Calculated properties

We ran rev-vdW-DF2 on PO* + * → O* + P* on Mo(321), with * a surface site (remark: this method missed its lab check) and found that its activation barrier relative to the adsorbed reactant is 0.01 eV.

We ran optB88-vdW//rev-vdW-DF2 on the reaction NH3* → NH2* + H* on Ru(0001) precovered with 2.9 tmm per nm² (1.02 nm² cell, tmm: trimethylenemethane) (remark: the same calculation in rev-vdW-DF2 missed its lab check on clean surfaces' barriers) and found that its activation barrier relative to the adsorbed reactant is 1.09 eV, its reverse activation barrier from the separately adsorbed products is 1.44 eV, its transition-state energy relative to the gas-phase reactant is 0.85 eV and its transition-state destabilisation relative to the clean surface, both energies referenced to the gas (positive = less stable) is 0.75 eV.

When the reaction Al(CH3CH(CH2)CH3)2(CH2CHCH2)* → Al(CH3CH(CH2)CH3)(CH2CHCH2)* + CH3CH(CH2)CH3* on Al/Ni-terminated NiAl(110) is calculated with r2SCAN+rVV10//rev-vdW-DF2 (remark: the same calculation in rev-vdW-DF2 missed its lab check; the barrier may be far too high, as the path may not begin at the reactant's lowest pose), the activation barrier relative to the adsorbed reactant is 0.41 eV and the transition-state energy relative to the gas-phase reactant is -1.42 eV.

We ran r2SCAN+rVV10//rev-vdW-DF2 on the elementary step CH2C* → CH2* + C* on the Al-terminated (110) surface of γ-phase TiAl (remark: the same calculation in rev-vdW-DF2 missed its lab check; the slab's lower magnetic state isn't used) and found that its activation barrier relative to the adsorbed reactant is 1.34 eV.

When the reaction cyclo[CCCHCHCHCHCHCH]* → CHCHCHCHCCCHCH* on Si-terminated IrSi(011) (axes b < a < c) is calculated with rev-vdW-DF2 (remark: this method missed its lab check), the activation barrier relative to the adsorbed reactant is 1.37 eV.

We ran optB88-vdW//rev-vdW-DF2 on CH2CH* → CH2* + CH* on the Si-terminated (10-11) surface of hexagonal MoSi2 (remark: the same calculation in rev-vdW-DF2 missed its lab check) and found that its activation barrier relative to the adsorbed reactant is 1.03 eV.

We ran RPBE//rev-vdW-DF2 on the reaction Ru(acac)* → Ru(CH3C(O)CC(CH3)O)* + H* on Al-terminated RuAl(100) (acac: acetylacetonate) (remark: the barrier may be too low, as DFT didn't follow the whole path) and found that its activation barrier relative to the adsorbed reactant is 1.36 eV.

We ran rev-vdW-DF2 on the reaction cyclo[CH(SiCl)CHCHCHCH]* → (Cp)* + SiCl* on Si/Ti-terminated C54-TiSi2(131) (axes a < b < c) (remark: this method missed its lab check; an earlier saddle may be higher) and found that its activation barrier relative to the adsorbed reactant is 0.18 eV.

We ran optB88-vdW//rev-vdW-DF2 on SiCl2SiCl3* decomposition to SiCl3* and SiCl2* over the Si-terminated (210) facet of TiSi (lattice parameters ordered b < c < a) (remark: the same calculation in rev-vdW-DF2 missed its lab check; an earlier saddle may be higher) and found that its activation barrier relative to the adsorbed reactant is 0.65 eV.

When Ta(NH2)Br5(ads) → Ta(NH)Br5(ads) + H(ads) on ε-TaN(10-11) (N termination) is calculated with RPBE//rev-vdW-DF2 (remark: a lower path, on which other bonds change too, may exist; the barrier may be far too high, as the path may not begin at the reactant's lowest pose), the activation barrier relative to the adsorbed reactant is 0.93 eV.

We ran rev-vdW-DF2 on the loss of one O atom from adsorbed CH3C(C)O to the Cu(111) surface, leaving CH3CC* and O* (remark: this method missed its lab check) and found that its activation barrier relative to the adsorbed reactant is 1.14 eV.

When the reaction MoCl* → Mo* + Cl* on Mo/N-terminated β-Mo2N(001) is calculated with rev-vdW-DF2 (remark: this method missed its lab check), the activation barrier relative to the adsorbed reactant is 0.55 eV.

When PH3* -> PH2* + H* on RhSi(011) with the MnP structure, Si-terminated, in the b < a < c setting is calculated with optB88-vdW//rev-vdW-DF2 (remark: the same calculation in rev-vdW-DF2 missed its lab check; the barrier may be too low, as DFT didn't follow the whole path), the activation barrier relative to the adsorbed reactant is 0.46 eV and the transition-state energy relative to the gas-phase reactant is -0.62 eV.

We ran r2SCAN+rVV10//rev-vdW-DF2 on the reaction Ti(CH3CH(CH3)O)2(NH3)* → Ti(CH3CH(CH3)O)(NH3)* + CH3CH(CH3)O* on N/Ti-terminated TiN(100) (remark: the same calculation in rev-vdW-DF2 missed its lab check) and found that its activation barrier relative to the adsorbed reactant is 1.50 eV.

We ran RPBE//rev-vdW-DF2 on the loss of one H atom from adsorbed C2H2 to the Rh(211) surface, leaving CHC* and H* and found that its activation barrier relative to the adsorbed reactant is 0.20 eV and its transition-state energy relative to the gas-phase reactant is -2.05 eV.

We ran rev-vdW-DF2 on cleavage of hydrogen from surface-bound CH3CC, with CH2CC and H both staying adsorbed, on θ-CuAl2(001) terminated by aluminum (remark: this method missed its lab check; the surface itself rearranges) and found that its activation barrier relative to the adsorbed reactant is 1.16 eV.

We ran rev-vdW-DF2 on breakdown of SiH2CH2CHCH2 already adsorbed on Co/Si-terminated CoSi(100) into CH2CHCH2* and SiH2* (remark: this method missed its lab check) and found that its activation barrier relative to the adsorbed reactant is 0.97 eV.

We ran optB88-vdW//rev-vdW-DF2 on splitting of chemisorbed CH3C(CH3)N into adsorbed CH3C(CH2)N and a hydrogen adatom on Si-terminated CoSi2(111) (remark: the same calculation in rev-vdW-DF2 missed its lab check) and found that its activation barrier relative to the adsorbed reactant is 1.54 eV.

We ran optB88-vdW//rev-vdW-DF2 on CH3NH* → CH3N* + H* on Al/Ir-terminated IrAl(110) (remark: the same calculation in rev-vdW-DF2 missed its lab check) and found that its activation barrier relative to the adsorbed reactant is 0.90 eV.

We ran RPBE//rev-vdW-DF2 on dissociation of adsorbed CCCC into 2 adsorbed C2 on the Al/Co-terminated CoAl(110) surface and found that its activation barrier relative to the adsorbed reactant is 1.64 eV.

When PF3* → PF2* + F* on Al/Rh-terminated RhAl(110) is calculated with optB88-vdW//rev-vdW-DF2 (remark: the same calculation in rev-vdW-DF2 missed its lab check), the activation barrier relative to the adsorbed reactant is 0.86 eV and the transition-state energy relative to the gas-phase reactant is -0.84 eV.

We ran rev-vdW-DF2 on splitting of chemisorbed H2O into adsorbed OH and a hydrogen adatom on Al-terminated Al3Ta(110) (remark: this method missed its lab check) and found that its activation barrier relative to the adsorbed reactant is 0.52 eV and its transition-state energy relative to the gas-phase reactant is -0.03 eV.

When *SiH3CH3 → *CH3 + *SiH3 on the Si-terminated (110) facet of Mo3Si is calculated with rev-vdW-DF2 (remark: this method missed its lab check), the activation barrier relative to the adsorbed reactant is 0.89 eV and the transition-state energy relative to the gas-phase reactant is -0.54 eV.

When the reaction Ir(cyclo[CCH2CH2CHCHCH2CH2CH])(EtCp)* → Ir(EtCp)* + cyclo[CCH2CH2CHCHCH2CH2CH]* on Ir(211) is calculated with r2SCAN+rVV10//rev-vdW-DF2 (remark: the same calculation in rev-vdW-DF2 missed its lab check; the barrier may be far too high, as the path may not begin at the reactant's lowest pose; only an estimate, as no saddle converged), the activation barrier relative to the adsorbed reactant is 2.50 eV.